DFT results

| formula | space group | system | theory | remark | result |
|---|---|---|---|---|---|
| cubic CdNi4Nd | F-43m, cubic | - | HSE | - | density of states within about 0.2 eV of the Fermi level 0.293 states/eV per atom; spin polarisation near the Fermi level 25.35 %; largest spin moment on one atom 3.000 μB |
| tetragonal Al4Ga2PdY | P4/mmm, tetragonal | - | r²SCAN | - | density of states within about 0.2 eV of the Fermi level 0.175 states/eV per atom |
| tetragonal CuZr2Hf | P4/mmm, tetragonal | same cell size and shape as HfZr2Ag | HISS | - | density of states within about 0.2 eV of the Fermi level 0.480 states/eV per atom; mean Fermi velocity 3.195 10⁵ m/s |
| trigonal Cu3YSb2 | P-3m1, trigonal | - | r²SCAN | - | density of states within about 0.2 eV of the Fermi level 0.094 states/eV per atom |
| orthorhombic Ta2TiSi6 | C222, orthorhombic | - | r²SCAN | - | density of states within about 0.2 eV of the Fermi level 0.228 states/eV per atom |
| tetragonal Hf2Ge | I4/mcm, tetragonal | uniaxially strained by +1.5% along [100] | r2SCAN+SOC | doubtful | density of states within about 0.2 eV of the Fermi level 0.317 states/eV per atom |
| tetragonal Rh4TiAl3 | P4/mmm, tetragonal | - | DFT-LDA | - | density of states within about 0.2 eV of the Fermi level 0.550 states/eV per atom |
| monoclinic Mo2SeTe3 | Pm, monoclinic | - | r2SCAN+rVV10 | - | density of states within about 0.2 eV of the Fermi level 0.242 states/eV per atom |
| BaRh2GaAs | I4mm | -0.5% biaxial strain in the (100) plane | MS-PBEl | - | density of states within about 0.2 eV of the Fermi level 0.259 states/eV per atom |
| orthorhombic Al2InZnSr | Imm2, orthorhombic | - | HISS | - | density of states within about 0.2 eV of the Fermi level 0.166 states/eV per atom |
| Sc6O | P-31m | at 1.5 GPa | GGA-PBEsol | - | density of states within about 0.2 eV of the Fermi level 1.448 states/eV per atom |
| tetragonal Pd2ZrLa | P4/mmm, tetragonal | - | r²SCAN | - | density of states within about 0.2 eV of the Fermi level 0.898 states/eV per atom; Drude plasma energy (mean over directions) 4.896 eV; Drude plasma energy (in the basal plane) 5.354 eV; Drude plasma energy (along c) 3.820 eV; resistivity times mean free path, ρλ (mean over directions) 10.68 10⁻¹⁶ Ω m²; resistivity times mean free path, ρλ (in the basal plane) 9.310 10⁻¹⁶ Ω m² |
| hexagonal dinickel germanide | P63/mmc, hexagonal | (11-20) in-plane biaxial strain of -1% | GGA-PBEsol | - | density of states within about 0.2 eV of the Fermi level 0.596 states/eV per atom; energy relative to the unstrained cell 1.901 meV/atom; mean in-plane stress, positive in tension -2.785 GPa |
| tetragonal W2S | P4/nmm, tetragonal | same cell size and shape as Nb2S | rVV10 | - | density of states within about 0.2 eV of the Fermi level 0.857 states/eV per atom |
| NbCoAg | P63/mmc | - | r2SCAN+SOC | - | density of states within about 0.2 eV of the Fermi level 0.944 states/eV per atom; largest spin moment on one atom 1.708 μB; largest orbital moment on one atom, in size 0.083 μB |
| tetragonal Bi2Cd2RbCs | P4mm, tetragonal | - | r2SCAN+SOC | - | density of states within about 0.2 eV of the Fermi level 0.124 states/eV per atom |
| Cu2Ga2S3Se | R3m | - | rVV10 | - | density of states within about 0.2 eV of the Fermi level 0.652 states/eV per atom |
| hexagonal Sn2GaTi6 | P-62m, hexagonal | - | OFR2 | - | density of states within about 0.2 eV of the Fermi level 0.805 states/eV per atom |
| rhombohedral InAu3Sc4 | R-3m, rhombohedral | (10-10) in-plane biaxial strain of +2% | LDA (VWN) | - | density of states within about 0.2 eV of the Fermi level 0.880 states/eV per atom |
| YLaSi2 | Pmc21 | - | r2SCAN+SOC | - | density of states within about 0.2 eV of the Fermi level 0.612 states/eV per atom |
| tetragonal NbTiSr2O6 | I4/m, tetragonal | uniaxially strained by +2% along [110] | HSEsol | - | density of states within about 0.2 eV of the Fermi level 0.190 states/eV per atom |
| TiTaAl6 | C2/m | - | HISS | - | density of states within about 0.2 eV of the Fermi level 0.238 states/eV per atom |
| hexagonal hafnium diboride | - | uniaxially strained by +2% along [1-100] | rVV10 | - | density of states within about 0.2 eV of the Fermi level 0.098 states/eV per atom; energy relative to the unstrained cell 6.608 meV/atom; uniaxial stress, positive in tension 10.43 GPa |
| orthorhombic ZnAuSr2 | Amm2, orthorhombic | - | HSE | - | density of states within about 0.2 eV of the Fermi level 0.577 states/eV per atom; mean Fermi velocity 4.596 10⁵ m/s |